A two-dimensional crystal of MoWO₆ (Amm2, no. 38) (1 monolayer) was studied in rVV10 (remark: doubtful), where its electron affinity equals 8.63 eV.
The (001) surface of wolframite-type ScTaO4 (P2/c) (10.3 Å film) was studied in PBE, where its electron affinity equals 3.42 eV.
The (112̄0) facet of InScO₃ (R3c, no. 161) (thickness t = 5.4 Å) was studied in r2SCAN, where its electron affinity equals 4.28 eV.
The (112̄0) facet of Zn₄MnSe₅ (R3m, no. 160) (thickness t = 8.2 Å) was studied in PBE, where its electron affinity equals 4.30 eV.
The (110) facet of zircon-type hafnium silicate (thickness t = 7.0 Å) was studied in revPBE, where its electron affinity equals 3.18 eV.
A two-dimensional crystal of GST124 (R3m, no. 160) (1 monolayer) was studied in HSE06 (remark: doubtful), where its electron affinity equals 4.13 eV.
The (100) facet of MnCdTe₂ (Pmn2₁, no. 31) (thickness t = 6.9 Å) was studied in PBE (remark: not the ground state), where its electron affinity equals 4.29 eV.
Within r2SCAN+rVV10, the (110) facet of chalcopyrite SnBeAs₂ (I4̄2d, no. 122) (thickness t = 11.9 Å) is found to have an electron affinity of 4.59 eV.
A two-dimensional crystal of SnSSe was studied in r2SCAN (remark: doubtful), where its electron affinity equals 5.38 eV.
A two-dimensional crystal of 2H-tungsten ditelluride (3L) was studied in HSE06@PBE, where its electron affinity equals 3.42 eV.
The (001) facet of InScN₂ (I4₁/amd, no. 141) (thickness t = 4.5 Å) was studied in PBEsol, where its electron affinity equals 3.84 eV.
The (110) surface of BNbO4 (I41/amd) (4.4 Å film) was studied in PBEsol, where its electron affinity equals 5.36 eV.
Within r2SCAN, the (110) facet of chalcopyrite copper gallium telluride (thickness t = 6.4 Å) is found to have an electron affinity of 4.57 eV.
Within LDA, a sheet of Ge3H (with F for the outermost H) is found to have an electron affinity of 7.04 eV.
The (010) facet of GaAl₅Sb₆ (Cm, no. 8) (thickness t = 13.2 Å) was studied in PBE, where its electron affinity equals 4.04 eV.
Within SCAN, the (0001) facet of SiSn (P6̄m2, no. 187) (hydrogen-terminated film, 7.0 Å thick) is found to have an electron affinity of 3.97 eV.
The (100) facet of Pb₂SSe (P4/nmm, no. 129) (thickness t = 8.6 Å) was studied in TPSS, where its electron affinity equals 3.24 eV.
As measured, Zn2SnO4 (Fd-3m) has an electron affinity of 4.33 eV. The (010) facet of zinc orthostannate (Pbam, no. 55) (thickness t = 4.9 Å) was studied in PBE, where its electron affinity equals 4.57 eV.
In experiments on InN (P63mc), the electron affinity is 5.8 eV. The (112̄0) facet of indium nitride (thickness t = 5.4 Å) was studied in PBE, where its electron affinity equals 4.82 eV.
Within r2SCAN+D4, the (100) facet of Ag₂KAsO₄ (I4̄2m, no. 121) (thickness t = 5.9 Å) is found to have an electron affinity of 4.24 eV.
Measurements on CdSe (hexagonal, P63mc) find an electron affinity of 4.95 eV. The (110) facet of zinc-blende cadmium selenide (F4̄3m, no. 216) (thickness t = 6.5 Å) was studied in PBE0@PBE, where its electron affinity equals 3.53 eV.
Within PBE, the (001) facet of orthorhombic silver sulphate (thickness t = 15.3 Å) is found to have an electron affinity of 4.85 eV.
The (110) surface of chalcopyrite AgAlSe2 (I-42d) (6.4 Å film) was studied in PBE, where its electron affinity equals 4.32 eV.
Within r2SCAN+D3(BJ), a sheet of WMoS2Te2 (Cm) (2 layers) is found to have an electron affinity of 3.89 eV.
Within LDA, a (112̄0)-oriented film of InBP₂ (roughly 7 angstroms thick, using the ordered phase's crystallographic axes, outermost phosphorus atoms replaced by nitrogen) is found to have an electron affinity of 4.15 eV.
Within r2SCAN+D3(BJ), the (100) facet of Al₂GaNP₂ (I4̄m2, no. 119) (thickness t = 7.3 Å) is found to have an electron affinity of 3.94 eV.
The (010) facet of monoclinic gallium(III) sulfide (thickness t = 9.5 Å) was studied in LDA, where its electron affinity equals 4.45 eV.
The (010) facet of AlInB₂Sb₄ (Cm, no. 8) (thickness t = 10.1 Å) was studied in r2SCAN, where its electron affinity equals 4.41 eV.
The (10-10) surface of 2H-SiC (P63mc) (5.3 Å film, hydrogen-capped) was studied in r2SCAN, where its electron affinity equals 1.39 eV.
Within HSE06, the (11-20) surface of delafossite CuInO2 (R-3m) (6.7 Å film) is found to have an electron affinity of 3.97 eV.
In the lab, the (110) surface of GaAs (F-43m) shows an electron affinity of 4.07 eV (single crystal, (110) face, photoelectric threshold minus gap). The (110) facet of gallium arsenide (thickness t = 22.0 Å) was studied in SCAN, where its electron affinity equals 4.08 eV.
The (010) surface of In2Ga3As5 (Cm) (6.2 Å film) was studied in r2SCAN, where its electron affinity equals 4.60 eV.